1. trigonal Cu3Mg(OH)6Cl2 [P-3m1]: r2SCAN+rVV10 electron density of states mass 6.5 m_e, effective density of conduction states at 300 K 4.1e+20 per cm³, distance to the next conduction band of its spin 0.18 eV, distance to the conduction bottom of the other spin 2.33 eV, hole mass 2.6 m_e, hole density of states mass 2.8 m_e
2. monoclinic zinc borate phosphate (Zn3(BO3)(PO4)) [Cm]: r²SCAN elastic constant (C44) 29.7 GPa, elastic constant (C55) 47.9 GPa, elastic constant (C66) 25.5 GPa, elastic constant (C15) 9.8 GPa, elastic constant (C25) 7.6 GPa, elastic constant (C35) -14.6 GPa
3. orthorhombic La9Ni5O19 [Fmm2]: r2SCAN+U bulk modulus 132 GPa
4. monoclinic Ca4Bi2O9 [P2_1/c]: r²SCAN energy above hull 0.0 meV/atom, cohesive energy 4.82 eV/atom, density 5.83 g/cm³, formation energy with spin-orbit coupling -2.197 eV/atom